compound & case & method & remark & highest optical phonon frequency at q = 0 (40-atom cell, no non-analytical correction) [cm^-1] \\
\hline
perovskite (CaTiO$_3$)_8 containing 2 Ca-site Sr and 2 Ti-site Zr & one quasirandom cell, free-standing (stress-free), SG Cc (No. 9) & DFT (PBEsol) & not checked against measurements & 806 \\
perovskite (BaTiO$_3$)_8 containing 6 Ba-site Ca and 6 Ti-site Zr & one quasirandom cell, free-standing (stress-free), SG Cc (No. 9) & DFT (PBEsol) & not checked against measurements & 782 \\